First-principles data

At the HSE06 with spin-orbit coupling where it matters, over all directions level, Tl₂GeO₃ (P1̄) (carriers: electrons) shows an effective mass of electrons of 0.65 m_e. According to HSE06 with spin-orbit coupling where it matters, over all directions, ZnSO₄ (Cmcm) has an effective mass of electrons of 0.45 m_e. At the HSE06 with spin-orbit coupling where it matters, over all directions level, Ga₅IrSi₃O₁₅ (P1̄) shows an effective mass of electrons of 0.40 m_e. According to r²SCAN, over all directions, Pb₃O₂(OH)₂ (R3c) has an effective mass of electrons of 0.46 m_e.